Computed values

Within GGA-PBE, a neutral Hf vacancy in tetragonal Co2HfSi2 in I4/mmm, No. 139 (under -1.5% of biaxial strain in the (001) plane (on the ordered crystal's own axes), 25-atom cell) is found to have a density of electronic states g(E) within roughly 0.4 eV on either side of the Fermi level of 0.538 states/eV per atom. Within MACE-MPA-0 (machine-learned potential), cubic ZrSc7N8 in Fm-3m, No. 225 is found to have an energy relative to the composition-weighted average of ScN and ZrN in their Fm-3m forms of -32.70 meV per atom, a Poisson's ratio ν_H in the Hill approximation of 0.175, a v_L (polycrystal) of 9.572 km s⁻¹, a polycrystalline transverse sound velocity of 6.005 km s⁻¹ and an elastic Debye temperature θ_D of 870.5 K. Within Stillinger-Weber (force field), rhombohedral CdZn4Se3Te2 in R3m, No. 160 is found to have a c44 of 22.07 GPa. Within PBE+D3, the neutral O interstitial in monoclinic TeSe in C2, No. 5 (36-atom cell) is found to have a calculated largest E_g near the Fermi energy of 0.437 eV and a calculated gap between the highest occupied and lowest unoccupied levels of 0.437 eV. In experiments on undoped Se0.5Te0.5 (alloy, P3121), the optical gap is 0.75 eV (approximate, nominal composition, optical absorption). the orthorhombic ordered PdGe0.5Si0.5 (100) surface in Pmn21, No. 31 (5.2 Å film) was studied in r²SCAN, where its density of electronic states g(E) within roughly 0.2 eV on either side of the Fermi level equals 0.368 states/eV per atom. Within GGA-PBE, the trigonal Fe2Ni (10-10) surface in P-3m1, No. 164 (14.0 Å film) is found to have a density of electronic states g(E) within roughly 0.2 eV on either side of the Fermi level of 1.093 states/eV per atom, a spin polarisation in the vicinity of the Fermi level of -65.85 % and a maximum spin magnetic moment on a single atom of 2.827 μB. 2H delafossite CuGaO2 was studied in GGA-PBEsol, where its lattice parameter a equals 2.974 Å and its lattice parameter c equals 11.43 Å. Within GGA-PBEsol, Bi at the Ti position (site 2 of 2) in trigonal TaTi2Si3C6 in P3m1, No. 156 (1 in 6) (remark: doubtful: the average over energy may be far from the value at the Fermi level itself, and can even change the other way) is found to have a density of electronic states g(E) within roughly 0.4 eV on either side of the Fermi level of 0.205 states/eV per atom.